When a C atom (bonded to N and 3 C) of gaseous tert-butylamine (tBuNH2) (molecule in vacuo) is calculated with RPBE ΔSCF on r2SCAN+rVV10 geometries, the E<sub>B</sub>(C 1s) (E<sub>vac</sub> = 0, calibrated to one experimental line) is 291.43 eV and the C 1s chemical shift referenced to the carbon atom bonded to 4 H in the free CH<sub>4</sub> molecule is 0.59 eV.
When La<sub>7</sub>Ni<sub>3</sub> (space group P6<sub>3</sub>mc) (r2SCAN lattice parameters and atomic positions) is calculated with LAK + Boltzmann transport with a constant relaxation time (remark: the same calculation in r2SCAN missed its lab check on Hall coefficients for a constant mean free path), the ordinary R<sub>H</sub> (B ∥ a, B → 0, 295 K) is 4.99 ×10⁻¹⁰ m³/C, the normal Hall coefficient at 295 K in a weak magnetic field parallel to c (negative for n-type conduction) is -8.64 ×10⁻¹⁰ m³/C and the 295 K ordinary Hall coeff. (low field, avg. over directions, − for electrons, + for holes) is 0.444 ×10⁻¹⁰ m³/C.
When Al-substituting W at the [001] symmetric tilt Σ5 (310) grain boundary in CsCl-type IrAl (Al-site substitution at the loosest site, GB area per solute 0.85 nm²) is calculated with r²SCAN (remark: not checked against measurements), the segregation energy E<sub>seg</sub> (zero: solute substituting in bulk IrAl, negative: bound) is -2.44 eV.
We ran transition-state theory on ωB97M-V//r2SCAN+rVV10 on the reaction O-H* + HfCp2Cl2 → O-Hf(C5H5)Cl2* + CpH (HfCp2Cl2 = dichlorobis(cyclopentadienyl)hafnium) on β-Si3N4(0001) with 6.0 OH and 6.0 NH per nm² (1.50 nm² cell, gas at 10 Pa) (remark: r2SCAN+rVV10 missed its lab check on sticking probabilities; the slab has a lower form; with estimated vibrations) and found that its log10 of the forward rate constant from the adsorbed state (s⁻¹) at 250 °C is -4.4.